{"compound": "Sr2CdO3", "space_group": "P-3m1", "system": "(10-10) surface, 12.3 Å film", "method": "HSE06", "ionization energy [eV]": 4.67}
{"compound": "AlGa4N2P3", "system": "(11-20) slab, roughly 7 angstroms thick, using the ordered phase's crystallographic axes, outermost phosphorus atoms replaced by antimony", "method": "optB88-vdW", "ionization energy [eV]": 5.13}
{"compound": "ZrP2O7(001) surface", "space_group": "Pnnm, #58", "system": "5.4 Å slab", "method": "HSE03", "ionization energy [eV]": 9.62}
{"compound": "MgBa2S2I2(100) surface", "space_group": "I4/mmm, #139", "system": "9.9 Å slab", "method": "HISS", "ionization energy [eV]": 5.96}